First-principles data

| compound | system | method | VBM depth below vacuum [eV] |
|---|---|---|---|
| tungsten(IV) oxide | freestanding sheet, two layers, turned 180°, O over W | LDA | 6.5 |